Calculated properties

ordered Ca3Sn0.5Si0.5O (I4/mmm, No. 139) | r²SCAN (remark: doubtful: the cell and its end members may not have kept one structure) | energy of mixing from Ca3SiO and Ca3SnO in the Pnma structure 7.414 meV/atom